Simulation summary

1. GaAs (space group F-43m, cubic), ordered alloy formed by replacing 1 out of every 4 As atoms with P, neutral Ga4As3P cell of symmetry P-43m: r2SCAN meta-GGA (remark: good to about 1 Å³) (V_alloy − V_host) per P atom -5.3 Å3